DFT results

r2SCAN+U predicts that potassium hexafluoromanganate (K2MnF6) (Fm-3m) has a shear modulus of 12 GPa and a Young's modulus of 30 GPa.
DFT (r2SCAN) predicts that a (11-23)-oriented intermetallic Zr2IrAl3 surface (R-3m) has a work function of 4.04 eV.
DFT (r2SCAN) predicts that bismuth(III) arsenate (BiAsO4) (I4_1/a) has a magnetic moment of 0.00 μB/atom.
DFT (r2SCAN) gives the (010) surface of strontium iron nitride Sr8Fe3N8 (C2/m) a work function of 2.52 eV.